Computed values

r2SCAN+rVV10 with HSE06 band edges predicts that Ti2AlC(0001) deposited on BAs(110) (remark: this method failed a lab check: a barrier's change between two metals on one substrate) has an electron Schottky barrier of 1.17 eV and a hole Schottky barrier of 0.582 eV. r2SCAN+rVV10 with HSE06 band edges predicts that TaSb2(001) deposited on ZnO(11-20) (remark: this method failed a lab check: a barrier's change between two metals on one substrate) has an electron Schottky barrier of -0.0313 eV and a hole Schottky barrier of 2.55 eV. r2SCAN+rVV10 with HSE06 band edges gives Pb(110) deposited on NiO(100) (remark: this method failed a lab check: a barrier's change between two metals on one substrate) an electron Schottky barrier of 2.57 eV and a hole Schottky barrier of 2.06 eV. r2SCAN+rVV10 with HSE06 band edges gives single-layer GaS/graphite (remark: this method failed a lab check: a barrier's change between two contacts, against spectra) an electron Schottky barrier of 1.00 eV and a hole Schottky barrier of 2.27 eV. r2SCAN+rVV10 with HSE06 band edges gives PtSi(101) deposited on CdZnTe2(100) [zincblende (110)] (remark: this method failed a lab check: a barrier's change between two metals on one substrate) an electron Schottky barrier of 0.865 eV and a hole Schottky barrier of 0.664 eV. r2SCAN+rVV10 with HSE06 band edges predicts that Ni3Ge(110) deposited on Ge2ON2(110) (remark: this method failed a lab check: a barrier's change between two metals on one substrate) has an electron Schottky barrier of 2.06 eV and a hole Schottky barrier of 2.40 eV. r2SCAN+rVV10 with HSE06 band edges predicts that RuAl(100) deposited on KNdTe2(10-14) (remark: this method failed a lab check: a barrier's change between two metals on one substrate; 4f levels left out) has an electron Schottky barrier of 0.306 eV and a hole Schottky barrier of 1.28 eV. r2SCAN+rVV10 with HSE06 band edges gives Fm-3m TiN(100) on F-43m ZnS(110) (remark: this method failed a lab check: a barrier's change between two metals on one substrate) an electron Schottky barrier of 0.694 eV and a hole Schottky barrier of 2.71 eV. r2SCAN+rVV10 with HSE06 band edges gives TiAl(001) deposited on Lu2O3(100) (remark: this method failed a lab check: a barrier's change between two metals on one substrate) an electron Schottky barrier of 2.15 eV and a hole Schottky barrier of 3.56 eV. r2SCAN with HSE06 band edges gives a W/CdTe(001) Schottky contact (remark: this method failed a lab check: a barrier's change between two contacts on one III–V crystal; this method failed a lab check: a barrier's change between two nitrides or other such compounds on Si or Ge) an electron Schottky barrier of 0.701 eV and a hole Schottky barrier of 0.542 eV. In experiments on W on CdTe, the Schottky barrier for holes is 1.05 eV. r2SCAN+rVV10 with HSE06 band edges gives Al(110) deposited on Si2N2O(110), fit 2 (remark: this method failed a lab check: a barrier's change between two metals on one substrate) an electron Schottky barrier of 3.47 eV and a hole Schottky barrier of 3.18 eV. r2SCAN+rVV10 with HSE06 band edges gives Pd(100) deposited on Sr2ZnN2(001) (remark: this method failed a lab check: a barrier's change between two metals on one substrate) an electron Schottky barrier of 0.970 eV and a hole Schottky barrier of 0.650 eV.